Computed values

[HSE06] Hf3Cr2In3 [#71], spin polarisation off (remark: doubtful: it includes the strain energy of another functional's geometry): energy referenced to the state obtained from a ferromagnetic (FM) initial guess = 1257 meV per Cr atom
[HSE06] NbW4CrN6 [#187], spins antiparallel between neighbouring (10-10) planes (remark: doubtful: the cells may be in different spin or electronic states, so their differences needn't come from the stated change): energy referenced to the state obtained from a ferromagnetic (FM) initial guess = -1016 meV per Cr atom
[PBEsol+U] LaCrCl2F4 [#139], spins antiparallel between neighbouring (001) planes (remark: doubtful: it includes the strain energy of another functional's geometry): energy referenced to the state obtained from a ferromagnetic (FM) initial guess = 4.75 meV per Cr atom
[HSE03] Zr2Nb3CrN6 [#156], spins antiparallel between neighbouring (0001) planes (remark: doubtful: it includes the strain energy of another functional's geometry): energy referenced to the state obtained from a ferromagnetic (FM) initial guess = 17.83 meV per Cr atom
[PBEsol+SOC] Sr2CrTaO6 [P4/mbm], spins alternating (100) planes (remark: doubtful: it includes the strain energy of another functional's geometry): energy referenced to the state obtained from a ferromagnetic (FM) initial guess = -220.4 meV per Cr atom
[mBEEF] PdCrSe4 [#10], spins antiparallel between neighbouring (100) planes (remark: doubtful: it includes the strain energy of another functional's geometry): energy referenced to the state obtained from a ferromagnetic (FM) initial guess = 16.94 meV per Cr atom
[revTPSS] Cs2LiCrH6 [#164], spin polarisation off (remark: doubtful: it includes the strain energy of another functional's geometry): energy referenced to the state obtained from a ferromagnetic (FM) initial guess = 2432 meV per Cr atom
[LDA] CrHfF6 [#139], spin polarisation off (remark: doubtful: it includes the strain energy of another functional's geometry): energy referenced to the state obtained from a ferromagnetic (FM) initial guess = 1387 meV per Cr atom
[r2SCAN-L] CrAu6In [P4/mmm], spins alternating (110) planes (remark: doubtful: it includes the strain energy of another functional's geometry): energy referenced to the state obtained from a ferromagnetic (FM) initial guess = 8.77 meV per Cr atom
[LDA] Nb3Cr5C4 [#99], spin polarisation off (remark: doubtful: it includes the strain energy of another functional's geometry): energy referenced to the state obtained from a ferromagnetic (FM) initial guess = 2.02 meV per Cr atom
[r2SCAN] CrGaBr2F [P4/mmm], no spin (remark: doubtful: it includes the strain energy of another functional's geometry): energy referenced to the state obtained from a ferromagnetic (FM) initial guess = 2948 meV per Cr atom
[r2SCAN-L] CrPt5P [#123], spins antiparallel between neighbouring (110) planes (remark: doubtful: it includes the strain energy of another functional's geometry): energy referenced to the state obtained from a ferromagnetic (FM) initial guess = 57.20 meV per Cr atom
[rev-vdW-DF2] Cr2AlInSe6 [#8], spin polarisation off: energy referenced to the state obtained from a ferromagnetic (FM) initial guess = 980.0 meV per Cr atom
[r2SCAN] Ca2CrO4 [I4/mmm], spins alternating (110) planes (remark: doubtful: it includes the strain energy of another functional's geometry): energy referenced to the state obtained from a ferromagnetic (FM) initial guess = 104.5 meV per Cr atom
[vdW-DF-C09] Zr2Cr2CN3 [#44], spin polarisation off (remark: doubtful: it includes the strain energy of another functional's geometry): energy referenced to the state obtained from a ferromagnetic (FM) initial guess = 7.64 meV per Cr atom
[WC] β-chromium(III) phosphate, spin polarisation off (remark: doubtful: it includes the strain energy of another functional's geometry): energy referenced to the state obtained from a ferromagnetic (FM) initial guess = 1406 meV per Cr atom